Simulation summary

| formula | case | theory | remark | impurity segregation energy with respect to the substitutional position in bulk Cu (negative = attractive) [eV] |
|---|---|---|---|---|
| fcc Cu Σ3(112)[1$\bar{1}$0] symmetrical tilt grain boundary with Mg solute | Cu-site substitution at the site of greatest compression, GB area per solute 0.63 nm² | r²SCAN | this method missed its lab check | 0.24 |